Calculated properties

crystal & space group & method & compression modulus [GPa] \\
\hline
Mn2AlSi2 & C2/m & r2SCAN & 101 \\